First-principles data

Sr3Co2WO9 (space group C2/m) | r²SCAN+U | density: 6.49 g/cm^3
Mg₃Au₄Al₂ (space group C2/m) | r2SCAN | stiffness coefficient c11: 152 GPa | stiffness coefficient c12: 72.9 GPa | stiffness coefficient c13: 55.6 GPa | stiffness coefficient c22: 153 GPa | stiffness coefficient c23: 52.5 GPa | stiffness coefficient c33: 172 GPa
Sr₂CoF₆ (space group P2₁/c) | r²SCAN+U | Co 3d orbital occupancy per atom: 7.2 | VBM-referenced center of mass of the occupied Co 3d partial DOS: -2.20 eV | F 2p orbital occupancy per atom: 5.8 | VBM-referenced center of mass of the occupied F 2p partial DOS: -3.52 eV
Bi₃InS₆ (space group Cmc2₁) | r²SCAN+rVV10 shifted to the HSE06 gap | n (E ∥ a, λ = 589 nm): 4.00 | nb(589 nm): 3.90 | nc(589 nm): 4.03
Sr₂Pd₁₂Sb₇ (space group P3̄) | r2SCAN | plasma energy ħω_p: 3.17 eV | RMS Fermi velocity: 3.98 ×10⁵ m/s | resistivity–mean free path product (ρλ): 20.6 ×10⁻¹⁶ Ω m² | minimum plasma frequency: 2.65 eV | largest intraband plasma frequency: 4.03 eV | resistivity scaling figure of merit ρλ for the best axis: 13.5 ×10⁻¹⁶ Ω m²
Na₂Cr₂PuS₆ (space group C2/m) | r2SCAN | site-resolved magnetic moment (Cr): 2.77 μ_B | site-resolved magnetic moment (Pu): 4.18 μ_B
CeCo4B4-type LuRh₄B₄ | r2SCAN | Lu 5d orbital occupancy per atom: 1.9 | occupied Lu 5d band centre relative to EF: -3.82 eV | Lu 4f orbital occupancy per atom: 14 | occupied Lu 4f band centre relative to EF: -5.11 eV | Rh 4d orbital occupancy per atom: 8.1 | occupied Rh 4d band centre relative to EF: -3.66 eV
HfTi3Si4 (space group Pm) | r2SCAN | average volume per atom: 15 A^3/atom
TeSO₄ (space group Cc) | r2SCAN | Te 5s orbital occupancy per atom: 1.5 | VBM-referenced center of mass of the occupied Te 5s partial DOS: -9.07 eV | Te 5p orbital occupancy per atom: 1.8 | VBM-referenced center of mass of the occupied Te 5p partial DOS: -5.33 eV | S 3p orbital occupancy per atom: 2.1 | VBM-referenced center of mass of the occupied S 3p partial DOS: -5.34 eV
CaLaIn (space group P63/mmc) | r2SCAN | imaginary part of the dielectric constant due to interband transitions at 0.5 eV: 26 | imaginary part of the dielectric constant due to interband transitions at 0.75 eV: 22 | imaginary part of the dielectric constant due to interband transitions at 1 eV: 25 | imaginary part of the dielectric constant due to interband transitions at 1.25 eV: 37 | imaginary part of the dielectric constant due to interband transitions at 1.5 eV: 28 | imaginary part of the dielectric constant due to interband transitions at 2 eV: 21
NiMn₂S₄ (space group Fd3̄m) | r2SCAN | Ni 3d orbital occupancy per atom: 8.6 | occupied Ni 3d band centre relative to EF: -2.35 eV | Mn 3d orbital occupancy per atom: 5.3 | occupied Mn 3d band centre relative to EF: -3.76 eV | S 3p orbital occupancy per atom: 4.7 | occupied S 3p band centre relative to EF: -4.12 eV
Ti4Fe7Ge6 (space group Im-3m) | r2SCAN | imaginary part of the dielectric constant due to interband transitions at 3 eV: 16 | imaginary part of the dielectric constant due to interband transitions at 5 eV: 10
KNbBr₆ (space group C2/c) | r²SCAN+rVV10 shifted to the HSE06 gap | theoretical absorption onset relative to the band gap: 0.14 eV | threshold energy for direct absorption of 10 per micrometer: 2.60 eV | absorption coefficient at 589 nm from direct transitions: 0.00 per μm | ideal solar cell efficiency for a 0.5 μm thick absorber with direct absorption only: 12.7 %
C₆H₆O₂S (space group P2₁/c) | r²SCAN+rVV10 | Pugh ratio (K/G): 2.12 | longitudinal sound velocity vL: 3.81 km s⁻¹ | S-wave velocity VS: 2.05 km s⁻¹ | vm: 2.29 km s⁻¹ | Debye temperature (ΘD): 316 K | minimum phonon thermal conductivity: 0.95 W m-1 K-1
BaAu6Bi2 (space group Immm) | r²SCAN+rVV10 | ρλ product along the least favorable axis: 29.6 ×10⁻¹⁶ Ω m²
LaPtZn₄ (space group Pmma) | r2SCAN | plasma energy ħω_p: 3.93 eV | RMS Fermi velocity: 4.70 ×10⁵ m/s | resistivity–mean free path product (ρλ): 16.6 ×10⁻¹⁶ Ω m² | minimum plasma frequency: 3.28 eV | largest intraband plasma frequency: 4.97 eV | resistivity scaling figure of merit ρλ for the best axis: 11.2 ×10⁻¹⁶ Ω m²